Calculated properties

crystal	case	method	remark	infrared intensity I⊥ (per cell, field perpendicular to the surface plane) [km/mol]
bare silicon (001) surface with a 2×1 reconstruction	band of the scissor of SiH2 bonded to C and Si (mixed with the antisymmetric deformation of SiH3 bonded to Si; one mode per cell) at the reacting site after the step Si2H6(g) → Si2H5* + H* (at the two atoms of one dimer (bare Si and bare C)), 2.4 nm² per periodic cell	r2SCAN+rVV10	not checked against measurements; this method's intensities are noisy on Si and Ge, and weak ones by twofold or more; the product may have lower forms	1.1
α-cristobalite SiO2(101) with 4.9 single silanols per nm²	band of the antisymmetric Si-H stretch of SiH2 bonded to I and O (one mode per cell) at the reacting site before the step O-SiH2I* + H2O → O-SiH2(OH)* + HI (earlier: SiH2I2 binds at O-H and loses I as HI), 1.6 nm² cell	PBEsol	not checked against measurements	10
AlN(10-10), with one NH2 on each top Al and one H on each top N	band of the Al-N stretch of NH2 bonded to Al (mixed with the motion of the slab's own bonds; one mode per cell) at the reacting site after the step N-H* + MoO2Cl2 → N-MoO2Cl* + HCl, 0.9 nm² cell	PBEsol	not checked against measurements; the product may have lower forms	16
hydroxylated monoclinic HfO2(-111), with 2.3 terminal OH and 2.3 bridging OH per nm²	band of the symmetric C-H stretch of CH3 bonded to Si (the lower in wavenumber of 2 such; one mode per cell) at the reacting site after the step O-H* + SiMe2(NMe2)2 → O-SiMe2(NMe2)* + HNMe2, 1.3 nm² cell	PBEsol	not checked against measurements; the product may have lower forms	0.3
β-Si3N4(0001) with 6.0 NH2 and 6.0 NH per nm²	band of the symmetric Mo-Cl stretch of Cl bonded to Mo (one mode per cell) at the reacting site before the step N-MoCl4* + NH3 → N-MoCl3(NH2)* + HCl (earlier: MoCl5 binds at N-H and loses Cl as HCl; one surface proton had also moved), 1.5 nm² cell	r2SCAN+rVV10	not checked against measurements; less sure, as it couples to atoms that were held	11
(0001)-oriented α-Al₂O₃ with a bare surface	band of the symmetric N-C stretch of CH3 bonded to N (mixed with the rock of CH3 bonded to N; one mode per cell) at the reacting site after the step SiMe3(NMe2) → SiMe3* + NMe2*, 1.4 nm² per periodic cell	r2SCAN+rVV10	not checked against measurements; the product may have lower forms	41